First-principles data

Experimentally, unstrained SrO (NaCl structure, Fm-3m) has a smallest direct gap of 5.79 eV (2 K, at X). Within M05, rocksalt strontium oxide (-2.4% strain applied along the [111] axis) is found to have a computed minimum direct band gap of 6.123 eV.
AlInGa₂N₃As (Cm) was studied in r2SCAN, where its mean atomic volume equals 14.5 Å³ per atom.
Within r2SCAN, Si2N2O (Cmc21) (+1.6% biaxial strain in the (100) plane) is found to have a strain energy per atom of 5.724 meV per atom and a ⟨σ_∥⟩ (tension positive) of 4.825 GPa.
NiAu₄Ag (P4/mmm) ([100]–[001] shear strain: +3%) was studied in r2SCAN (remark: without LO-TO splitting), where its ω_max(Γ) equals 213 cm⁻¹.